Computed values

Q: What does PBEsol on HSE06 geometries give for interstitial Fe in monoclinic HfO2 (P21/c) (charge +2, spin 2, about Ci symmetry, nucleus: Hf with 7 O at 2.03 to 2.24 Å, 3.79 Å from the atom with the most spin, mean of 2 alike) (remark: hardly checked against measurements for such a metal; the isotropic part lacks core polarization)?
A: The A_iso(¹⁷⁷Hf) is 2.09 MHz and the ¹⁷⁷Hf dipolar HFC A_dip (A∥ = A_iso + 2A_dip) is 0.30 MHz.